Computed values

crystal, system, functional, remark, ΔBE(Hf 4f7/2) vs. the substrate peak [eV]
hydroxylated monoclinic HfO₂ (1̄11) facet with 2.3 terminal OH and 2.3 μ-OH groups per nm², "surface Hf atom (bonded to 6 O, and to P of the adsorbate; 1.8 Å below the adsorbate-free surface's top heavy atom) beside intact adsorbed PH3, coverage 0.76 per nm²", PBEsol ΔSCF on r2SCAN+rVV10 geometries, "its lab check passed, but had no case like this; less sure for a transition metal in a compound", 0.09